DFT results

crystal & symmetry & theory & remark & E$_{form}$ [eV/atom] \\
\hline
ZrTaFe$_{7}$ & Cm & SCAN+rVV10 & doubtful: it includes the strain energy of another functional's geometry & -0.09 \\
MgCuSb & P6$_{3}$/mmc & DFT (r2SCAN) & - & -0.15 \\
CaAu$_{2}$ & P6/mmm & OFR2 & - & -0.69 \\
Ba2Se3 & P-1 & DFT (r2SCAN) & - & -1.87 \\
Cd$_{4}$S$_{3}$Te & Cmmm & PET-MAD-S 1.6 (machine-learned potential) & - & -0.61 \\
Dy$_{3}$Ag$_{3}$Si$_{2}$Ge & P$\bar{6}$2m & PET-OMat-S (machine-learned potential) & - & -0.61 \\
Mg$_{2}$ZnS$_{2}$Se & I4mm & OFR2 & - & -1.15 \\
Ti$_{2}$CrCoPt$_{2}$Al$_{2}$ & Pmmm & DFT (PBEsol) & - & -0.65 \\
K$_{2}$HfPoO$_{6}$ & Fm$\bar{3}$m & SCAN & - & -2.12 \\
NbHf$_{2}$Te$_{3}$SSe$_{2}$ & Cm & rVV10 & - & -0.89 \\
PbBiSe2F & P4/nmm & SevenNet-l3i5 (machine-learned potential) & - & -0.99 \\
Lu$_{2}$AsTe & P6$_{3}$/mmc & hybrid DFT (HSE06) & - & -1.60 \\
Sc$_{4}$ZrHg & P4/mmm & MS1 & doubtful: it includes the strain energy of another functional's geometry & -0.18 \\
Zr$_{3}$TiO$_{8}$ & Cmmm & hybrid DFT (HSE06) & - & -3.49 \\
Ti4CN3 & Cmmm & MS0 & - & -1.62 \\
barium titanium trisulfide (BaTiS$_{3}$) & P4mm & AM05 & - & -1.75 \\